## intermetallic Sc2TaMn3 (P4/mmm)
MACE-MPA-0 (machine-learned potential) results
heat of formation: -0.05 eV atom⁻¹

## Mo2Se3Te (R3m)
optB88-vdW results
remark: doubtful: it includes the strain energy of another functional's geometry
heat of formation: -0.54 eV atom⁻¹

## intermetallic Ir3PtNi2 (P3m1)
SevenNet-l3i5 (machine-learned potential) results
heat of formation: 0.05 eV atom⁻¹

## intermetallic BaNa4Y4 (I4/mmm)
GGA-PBEsol results
heat of formation: 0.30 eV atom⁻¹

## Hg4SSe2Te (P4mm)
WC results
remark: doubtful: it includes the strain energy of another functional's geometry
heat of formation: -0.09 eV atom⁻¹

## In2GeS4 (I-4m2)
r²SCAN results
heat of formation: -0.46 eV atom⁻¹

## intermetallic WPd4 (I4/m)
HSE results
remark: doubtful: it includes the strain energy of another functional's geometry
heat of formation: -0.14 eV atom⁻¹

## intermetallic TiHfIn (P4/nmm)
GGA-PBEsol results
heat of formation: 0.01 eV atom⁻¹

## intermetallic LaIr2Ga2 (I4/mmm)
SevenNet-l3i5 (machine-learned potential) results
heat of formation: -0.70 eV atom⁻¹

## MoPt2Se3Te3 (Cm)
PET-OMat-S (machine-learned potential) results
remark: doubtful: it includes the strain energy of another functional's geometry
heat of formation: -0.23 eV atom⁻¹

## intermetallic ZrPdCuTl (F-43m)
GGA-PBEsol results
heat of formation: -0.32 eV atom⁻¹

## Mg2Cd2S3Se (P4/mmm)
BEEF-vdW results
remark: doubtful: it includes the strain energy of another functional's geometry
heat of formation: -0.95 eV atom⁻¹